Calculated properties

Crystal  Space group  Method  Result
Sc8C3O4N  R-3m  r2SCAN  field gradient Vzz (C) 0.24 ×10²¹ V/m²; field gradient's asymmetry (C) 0.20; field gradient Vzz (N) 0.76 ×10²¹ V/m²; field gradient's asymmetry (N) 0.00; quadrupole coupling size (N) 0.376 MHz; highest NQR line (N) 0.282 MHz
HfZr2InN  P4/mmm  r2SCAN  field gradient Vzz (Hf) -52.4 ×10²¹ V/m²; field gradient's asymmetry (Hf) 0.00; quadrupole coupling size (Hf) 4266 MHz; highest NQR line (Hf) 914 MHz; field gradient Vzz (Zr) -12.4 ×10²¹ V/m²; field gradient's asymmetry (Zr) 0.11
ZnGa2S4  R-3m  r²SCAN+rVV10  formation energy -0.8 eV per atom
LaPd6Pt6  Immm, #71  r2SCAN  interband ε2 (3 eV) 13; interband ε2 (5 eV) 5.4
C3H14N2O11S2U  P2/c, #13  HSE06  calculated band gap 4.4 eV
Y3CoIn3Sn2  P-62m  r2SCAN  field gradient Vzz (Y) 0.91 ×10²¹ V/m²; field gradient's asymmetry (Y) 0.22; field gradient Vzz (Co) 6.24 ×10²¹ V/m²; field gradient's asymmetry (Co) 0.00; quadrupole coupling size (Co) 63.4 MHz; highest NQR line (Co) 13.6 MHz
NiCu3  Imm2, #44  r2SCAN  elastic constant (C11) 268 GPa; elastic constant (C12) 112 GPa; elastic constant (C13) 161 GPa; elastic constant (C22) 315 GPa; elastic constant (C23) 105 GPa; elastic constant (C33) 275 GPa
NdFe4Al8  I4/mmm, #139  r2SCAN  formation energy -0.4 eV per atom
CoGa2  Fddd, #70  r2SCAN  wavelength (dip in reflectance) 570 nm; reflectance (dip in reflectance) 39 %
Sr3Cu4Zn2  C2/m, #12  r2SCAN  absorption of a small sphere in water (400 to 700 nm) 33 μm²/μm³; absorption of a small sphere in water (700 to 1350 nm) 5.1 μm²/μm³
LaNi2Ir  R-3m, #166  r2SCAN  calculated band gap with spin-orbit coupling 0.00 eV
MgPt3  Cmmm, #65  r2SCAN  unscreened plasma energy of free electrons 7.10 eV; least unscreened plasma energy over polarisations 6.57 eV; plasmonic quality −ε1/ε2 at 633 nm 0.77; sunlight absorbed by an opaque piece 27 %; daylight through a 10 nm film 28 %; width of hyperbolic range 0.00 eV
HfTa5Nb4  P4/mmm, #123  r2SCAN  bulk modulus 176 GPa
Hf3MnFe8  R3m, #160  r2SCAN  site moments (Mn) 3.65 μB
CrVO3  P-1, #2  r²SCAN+U  electron density of states mass 7.8 m_e; effective density of conduction states at 300 K 5.5e+20 per cm³; distance to the next conduction band of its spin 0.16 eV; hole mass 13 m_e; hole density of states mass 10 m_e; effective density of valence states at 300 K 8e+20 per cm³
CaMg2Ag  Cmcm, #63  r2SCAN  wavelength (dip in reflectance) 580 nm; reflectance (dip in reflectance) 63 %
Sr4BiI5  C2/m, #12  r²SCAN+rVV10  electron effective mass 0.44 electron masses
YAlCO  R-3m, #166  r²SCAN shifted to the HSE06 gap  calculated onset above band gap 0.71 eV; onset of direct absorption at 10 per μm 2.41 eV; direct absorption at 589 nm 4.6 per μm; efficiency of an ideal solar cell 0.5 μm thick by direct absorption 13.0 %
Fr2ZrBr6  Fm-3m  r²SCAN+rVV10 shifted to the HSE06 gap  onset of direct absorption at 10 per μm 4.18 eV; direct absorption at 589 nm 0.00 per μm; efficiency of an ideal solar cell 0.5 μm thick by direct absorption 0.0 %
C10H12N2O5  P2_1, #4  r²SCAN+rVV10  electron density of states mass 5.6 m_e; effective density of conduction states at 300 K 3.3e+20 per cm³; distance to the next conduction band 0.09 eV; hole mass 4.7 m_e; hole density of states mass 5.8 m_e; effective density of valence states at 300 K 3.5e+20 per cm³
Eu2MgReO6  P2_1/c, #14  HSE06  calculated band gap 0.1 eV
La9Sb16Br3  P6_3/m, #176  HSE06  calculated least direct gap 0.42 eV
Ca3O2(AsO4)  Cmc2_1, #36  r2SCAN  field gradient Vzz (As) -0.85 ×10²¹ V/m²; field gradient's asymmetry (As) 0.40; quadrupole coupling size (As) 6.36 MHz; highest NQR line (As) 3.26 MHz
K2Nd2PaSe6  C2/m, #12  r²SCAN+rVV10  mean Bader charge (K) 0.82 e; mean Bader charge (Nd) 1.88 e; mean Bader charge (Pa) 2.11 e; mean Bader charge (Se) -1.25 e